Calculated properties

DD-PBE0 on r2SCAN geometries predicts that an Co atom inserted into amorphous Hf2Si2O5N2 (mean over cells' lowest sites) (remark: not checked against measurements; a learned potential made the glass) has a double donor level (2+/+) above E_v of 3.21 eV, a donor level (+/0) above E_v of 3.66 eV and an acceptor level (0/-) above E_v of 3.90 eV.
r²SCAN gives the Hf_In-V_O complex in bixbyite diindium trioxide [Ia-3, No. 206] (on the In site with 6 O neighbours at a mean 2.19 Å, net spin 1 μB at charge +2 and 0 μB at charge +1) (remark: the pair isn't bound at some charges; this method missed its lab check) a double donor level (2+/+) above E_v of 1.61 eV and a double donor level (2+/+) below E_c of 0.06 eV.
HSE06 gives the point defect P_i in GaAlSb2 [P-4m2, No. 115] (an ordered alloy) (remark: a lower state may be missing; spin-orbit coupling matters here, and is left out; this method missed its lab check) a transition level (+/-) above E_v of 0.48 eV and a transition level (+/-) below E_c of 0.62 eV.
HSE06 predicts that the B_Ga-Mn_Ga complex in gallium mononitride (in its lowest form at each charge) (remark: not checked against measurements) has a donor level (+/0) above E_v of 0.89 eV, a pressure coefficient of the energy separation from the VBM up to the (+1/0) level of 9 meV/GPa and a pressure coefficient of the depth of the (+1/0) charge transition level below the conduction band edge of 29 meV/GPa.
HISS predicts that the point defect Cl_O in cuprite (red copper oxide) (net spin 0 μB at charge +1 and 1 μB at charge 0) (remark: it has rearranged away from the named sites; one charge is never the lowest (negative U); this method missed its lab check) has a donor level (+/0) above E_v of 2.24 eV and a donor level (+/0) below E_c of 0.61 eV.
DD-RSH-CAM gives the point defect As_i in Bi3SbTe6 [R-3m, No. 166] (an ordered alloy) (remark: a lower state may be missing; spin-orbit coupling matters here, and is left out; this method missed its lab check) a transition level (3+/+) above E_v of 0.31 eV, a transition level (3+/+) below E_c of 0.25 eV, a transition level (+/-) above E_v of 0.34 eV and a transition level (+/-) below E_c of 0.22 eV.
HSE06 predicts that the Zn_Ga-V_As complex in gallium monoarsenide (net spin 1 μB at charge -1 and 0 μB at charge -2) (remark: one charge is never the lowest (negative U)) has a double acceptor level (-/2-) above E_v of 1.08 eV and a double acceptor level (-/2-) below E_c of 0.27 eV.
r²SCAN predicts that the B_C-H_i complex in cubic diamond (carbon) (net spin 1 μB at charge -1 and 0 μB at charge -2) (remark: the pair isn't bound at some charges; one charge would lose its carrier to a band; this method missed its lab check) has a double acceptor level (-/2-) above E_v of 4.42 eV and a double acceptor level (-/2-) below E_c of -0.06 eV.
DD-r2SCAN predicts that the Zr_Si-H_i complex in α-quartz silicon(IV) oxide [P3221, No. 154] (net spin 1 μB at charge 0 and 0 μB at charge -1, in a metastable form at charge -1) (remark: one charge is never the lowest (negative U)) has an acceptor level (0/-) above E_v of 7.46 eV and an acceptor level (0/-) below E_c of 3.12 eV.
rev-vdW-DF2 predicts that OH occupying one S site in an unsupported 1T-phase HfS2 monolayer (remark: such values missed their lab check) has a transition level (+/-) above E_v of 1.28 eV, a transition level (+/-) below E_c of -0.06 eV and a position of the +1/-1 defect transition level relative to E_vac of -5.24 eV.
HSE06 gives Au_ad on free-standing ML 2H-WSe2 at 2% tensile biaxial strain (remark: such values missed their lab check) a donor level (+/0) above E_v of 0.26 eV, a donor level (+/0) below E_c of 1.54 eV and a position of the +1/0 defect transition level relative to E_vac of -5.30 eV.
DD-RSH-CAM gives Rh on Al's site in luzonite Ga3AlAs4 [P-43m] (an ordered alloy) (remark: less sure for a partly filled d or f shell; a charge may not be stable) a double acceptor level (-/2-) above E_v of 1.71 eV and a double acceptor level (-/2-) below E_c of 0.18 eV.
HISS gives the point defect Bi_Hf in hafnium(IV) silicate [I41/amd, No. 141] (net spin 1 μB at charge 0 and 0 μB at charge -1) (remark: this method missed its lab check) an acceptor level (0/-) above E_v of 2.55 eV and an acceptor level (0/-) below E_c of 5.66 eV.
DD-RSH-CAM predicts that the point defect I_As in CuAu-ordered GaAlAs2 [P-4m2, No. 115] (an ordered alloy) has a transition level (2+/0) above E_v of 1.51 eV and a transition level (2+/0) below E_c of 0.50 eV.
DD-r2SCAN gives the point defect Pd_Sn in rutile tin(IV) oxide (net spin 1 μB at charge +1 and 0 μB at charge 0) a donor level (+/0) above E_v of 0.85 eV and a donor level (+/0) below E_c of 3.14 eV.
r2SCAN+rVV10 on r2SCAN geometries gives an Pt atom inserted into amorphous InGaZnO4 (mean over cells' lowest sites) (remark: not checked against measurements; a learned potential made the glass) a transition level (4+/2+) above E_v of 0.11 eV.
dielectric-dependent range-separated hybrid r2SCAN gives Mo on W's site in free-standing monolayer WS2 (2H) under 2% biaxial compression (remark: a charge is only barely stable; such values missed their lab check) an acceptor level (0/-) above E_v of 3.06 eV, an acceptor level (0/-) below E_c of 0.06 eV and a position of the 0/-1 defect transition level relative to E_vac of -3.30 eV.
r2SCAN+rVV10 with HSE06 band edges gives the point defect Fe_Bi in BiSbTe3 [P2/m, No. 10] (an ordered alloy) (remark: an unsure finite-size correction; spin-orbit coupling matters here, and is left out; less sure for a partly filled d or f shell; this method missed its lab check) an acceptor level (0/-) above E_v of 0.17 eV and an acceptor level (0/-) below E_c of 0.43 eV.
DD-r2SCAN gives the Ca_Al-Cu_i complex in corundum (aluminum(III) oxide) (in its lowest form at each charge) (remark: not checked against measurements) a donor level (+/0) above E_v of 4.45 eV, a pressure coefficient of the energy separation from the VBM up to the (+1/0) level of -9 meV/GPa and a pressure coefficient of the depth of the (+1/0) charge transition level below the conduction band edge of 59 meV/GPa.
HSE06 predicts that Al on Ga's site next to a vacancy of Ga in InGaZnO4 [P2/m] (with its cations ordered, net spin 1 μB at charge 0 and 0 μB at charge -1) (remark: one charge is never the lowest (negative U)) has an acceptor level (0/-) above E_v of 1.87 eV and an acceptor level (0/-) below E_c of 1.15 eV.
r2SCAN with HSE06 band edges gives the point defect Pt_Li in LiNbO3-type lithium metatantalate (remark: spin-orbit coupling matters here, and is left out; less sure for a partly filled d or f shell; an unsure finite-size correction; the carriers may be the host's own; a charge may not be stable; the host's gap is unsure) a transition level (6+/5+) above E_v of 0.44 eV, a transition level (6+/5+) below E_c of 5.00 eV, a transition level (5+/4+) above E_v of 0.60 eV, a transition level (5+/4+) below E_c of 4.84 eV, a transition level (4+/3+) above E_v of 0.82 eV and a transition level (4+/3+) below E_c of 4.62 eV.
r²SCAN gives the Au_Si-Se_Si complex in elemental silicon (in its lowest form at each charge) (remark: the spin is unsure) a donor level (+/0) above E_v of 0.34 eV, a pressure coefficient of the energy separation from the VBM up to the (+1/0) level of -4 meV/GPa and a pressure coefficient of the depth of the (+1/0) charge transition level below the conduction band edge of -14 meV/GPa.
DD-r2SCAN gives the Al_Si-H_i complex in β-trisilicon tetranitride [P63/m, No. 176] (net spin 0 μB at charge 0 and 1 μB at charge -1, in a metastable form at charge -1) (remark: one charge is never the lowest (negative U)) an acceptor level (0/-) above E_v of 6.29 eV and an acceptor level (0/-) below E_c of 0.66 eV.
DD-RSH-CAM gives the point defect Cl_Se in Zn4SeS3 [P-43m, No. 215] (an ordered alloy) (remark: a charge may not be stable; this method missed its lab check) an acceptor level (0/-) above E_v of 3.70 eV and an acceptor level (0/-) below E_c of 0.00 eV.
HSE06 predicts that the point defect Zr_Mg in magnesium monoxide (net spin 0 μB at charge +2 and 1 μB at charge +1) has a double donor level (2+/+) above E_v of 4.92 eV and a double donor level (2+/+) below E_c of 1.62 eV.
DD-RSH-CAM + a hydrogenic model with r2SCAN's band mass predicts that the point defect Y_Sn in alpha-tin(II) oxide [P4/nmm, No. 129] (remark: an unsure finite-size correction; the host's gap may be too wide; this method missed its lab check) has a donor level (+/0) above E_v of 0.55 eV.
r2SCAN with HSE06 band edges gives Cr on Si's site in Si2CN4 [Aea2] (remark: less sure for a partly filled d or f shell; the carriers may be the host's own; a charge may not be stable; the host's gap may be too narrow; this method missed its lab check) a double acceptor level (-/2-) above E_v of 4.58 eV and a double acceptor level (-/2-) below E_c of 1.19 eV.
r²SCAN predicts that an Rh atom inserted into amorphous Y2Si2O7 (mean over cells' lowest sites) (remark: not checked against measurements; a learned potential made the glass) has a triple donor level (3+/2+) above E_v of 0.89 eV, a double donor level (2+/+) above E_v of 1.89 eV and a transition level (+/-) above E_v of 2.85 eV.
HSE06 gives Ag on Si's site in 3C-SiC [F-43m] (net spin 3 μB at charge 0 and 2 μB at charge -1) (remark: the spin is unsure) an acceptor level (0/-) above E_v of 1.59 eV and an acceptor level (0/-) below E_c of 0.63 eV.
G0W0@r2SCAN + r2SCAN+rVV10 relaxation energies gives interstitial Ta in cristobalite-like GeSe2 [I-42d] (remark: a lower state may be missing; spin-orbit coupling matters here, and is left out; less sure for a partly filled d or f shell; a charge may not be stable; not converged with the cell's size; not checked against measurements) a double donor level (2+/+) above E_v of 1.12 eV, a donor level (+/0) above E_v of 1.35 eV and a triple acceptor level (2-/3-) above E_v of 2.44 eV.
G0W0@r2SCAN + r2SCAN relaxation energies gives the point defect Pd_Zr in hafnium zirconate [P21, No. 4] (an ordered alloy) (remark: less sure for a partly filled d or f shell; the carriers may be the host's own; a charge may not be stable; the host's gap may be too narrow; not converged with the cell's size; not checked against measurements) a triple donor level (3+/2+) above E_v of 0.08 eV.
r2SCAN+rVV10 on r2SCAN geometries predicts that an excess Ba atom dissolved in porous OSG (SiCOH) at two methyl groups per three Si (mean over cells' lowest sites) (remark: not checked against measurements; the glass is a bond-switching model) has a transition level (2+/0) above E_v of 3.81 eV.